First-principles data

At the rev-vdW-DF2//r²SCAN+rVV10 level, WCl5 adsorbed on a full inhibitor layer of aniline (bound by aniline → C6H6N* + ½ H2; 2.0 per nm²) on bare tungsten(110) (1.48 nm² of surface per supercell) (remark: not checked against measurements; the inhibitors move aside, over an unknown barrier) shows an E_ads of the molecule (negative = bound) of -4.13 eV.
At the rev-vdW-DF2//r²SCAN+rVV10 level, TiCl4 adsorbed on a full inhibitor layer of butanethiol (bound by BuSH → C4H9S* + ½ H2; 5.7 per nm²) on bare ruthenium(0001) (1.57 nm² of surface per supercell) (remark: not checked against measurements) shows an E_ads of the molecule (negative = bound) of -0.59 eV.
According to HSE06-D3(BJ)//r²SCAN+rVV10, (tert-butyl)(dimethylamino)dimethylsilane adsorbed on a-Si3N4 slab terminated by NH2 (4.3 nm⁻²) and NH (4.3 nm⁻²) (1.16 nm² of surface per supercell) (remark: not checked against measurements; one patch of a glass that a learned potential made; the slab has a lower form) has an E_ads of the molecule (negative = bound) of -0.77 eV.
At the ωB97M-V//r²SCAN+rVV10 level, MoO2Cl2 adsorbed on a full inhibitor layer of acetic acid (bound by AcOH + OH* → C2H3O2* + H2O; 3.4 per nm²) on amorphous WO3 with 4.1 OH per nm² (a model of tungsten's native oxide) (1.46 nm² cell) (remark: not checked against measurements; one patch of a glass that a learned potential made) shows an E_ads of the molecule (negative = bound) of -0.94 eV.
At the rev-vdW-DF2//r²SCAN+rVV10 level, bis(ethylcyclopentadienyl)ruthenium adsorbed on a full inhibitor layer of chlorotrimethylsilane (bound by SiMe3Cl → SiC3H9* + Cl*; 2.2 per nm²), less one molecule per cell, on clean TiN(100) (1.78 nm² of surface per supercell) (remark: not checked against measurements) shows an E_ads of the molecule (negative = bound) of -1.35 eV.
At the HSE06-D3(BJ)//r²SCAN+rVV10 level, ethanol adsorbed on amorphous SiO2 with 4.1 OH/nm² (1.45 nm² of surface per supercell) (remark: not checked against measurements; one patch of a glass that a learned potential made; the slab has a lower form) shows an E_ads of the molecule (negative = bound) of -1.01 eV.
According to r²SCAN+rVV10, benzaldehyde adsorbed on bare Mo(110) (1.12 nm² cell) has an E_ads of the molecule (negative = bound) of -4.69 eV.
At the optB88-vdW//r²SCAN+rVV10 level, (ethylcyclopentadienyl)(pyrrolyl)ruthenium adsorbed on bare copper(111) (0.88 nm² of surface per supercell) (remark: not checked against measurements; a lower, reacted state exists; crowded by its periodic images) shows an E_ads of the molecule (negative = bound) of -1.49 eV.
At the r²SCAN+rVV10 level, HfCl4 adsorbed on a full inhibitor layer of butanethiol (bound by BuSH → C4H9S* + H*; 2.5 per nm²) on clean TiC(100) (1.21 nm² of surface per supercell) (remark: not checked against measurements) shows an E_ads of the molecule (negative = bound) of -2.56 eV.
According to r²SCAN+rVV10, bis(cyclopentadienyl)ruthenium adsorbed on AlN(0001), with NH2 on three in four of the top Al atoms and NH3 on the rest (1.00 nm² cell) (remark: not checked against measurements; the polar slab has an unscreened field) has an E_ads of the molecule (negative = bound) of -0.56 eV.
According to r²SCAN+rVV10, MoO2Cl2 adsorbed on a full inhibitor layer of aniline (bound by aniline + OH* → C6H6N* + H2O; 4.3 per nm²) on amorphous InGaZnO4 with 6.9 OH/nm² (1.16 nm² of surface per supercell) (remark: not checked against measurements; one patch of a glass that a learned potential made; the slab has a lower form) has an E_ads of the molecule (negative = bound) of -0.63 eV.
According to ωB97M-V//r²SCAN+rVV10, bis(ethylcyclopentadienyl)ruthenium adsorbed on a full inhibitor layer of 3-hexyne (bound by hexyne + H* → C6H11*; 2.5 per nm²), less one molecule per cell, on amorphous HfO2 with 6.7 OH/nm² (1.19 nm² of surface per supercell) (remark: not checked against measurements; crowded by its periodic images; one patch of a glass that a learned potential made) has an E_ads of the molecule (negative = bound) of -1.16 eV.
According to HSE06-D3(BJ)//r²SCAN+rVV10, bis(ethylcyclopentadienyl)ruthenium adsorbed on a full inhibitor layer of acetylacetone (enol) (bound by Hacac + OH* → C5H7O2* + H2O; 3.1 per nm²), less one molecule per cell, on amorphous Ta2O5 with 4.7 OH/nm² (1.27 nm² of surface per supercell) (remark: not checked against measurements; one patch of a glass that a learned potential made; the slab has a lower form) has an E_ads of the molecule (negative = bound) of -1.20 eV.